r2SCAN+rVV10 with HSE06 band edges run on PdS2 on MoSTe (remark: this method failed a lab check: barrier for holes) finished: band offset VBM(MoSTe) − VBM(PdS2) = 1.40 eV
r2SCAN+rVV10 with HSE06 band edges run on 2D heterostructure MoSe2/WTeSe (remark: this method failed a lab check: barrier for holes) finished: band offset VBM(WTeSe) − VBM(MoSe2) = 0.212 eV